LiCu2Ag2Zn4 [No. 71] was studied in DFT (LDA) (remark: doubtful: it includes the strain energy of another functional's geometry), where its mixing enthalpy with respect to I4/mmm LiAg4Zn4 and I4/mmm LiCu4Zn4 equals 25.07 meV atom⁻¹.